Calculated properties

According to ωB97M-V/SMD//B3LYP-D4 with 12 explicit outer waters, aqueous [Sb(H3SiO4)(OH)2] (trigonal pyramidal, singlet, ligand bound by 1 O, protonated at O ×3; ligand, in any protonation state: silicate) has a Σq_IAO(outer H2O) of 0.05 e. According to ωB97M-V/SMD//B3LYP-D4 with 12 explicit outer waters, Ti(C2O4)2(OH)(H2O)⁻ (aq) (octahedral, singlet, ligand bound by 4 carboxyl O; ligand, in any protonation state: oxalate) has a Σq_IAO(outer H2O) of -0.01 e.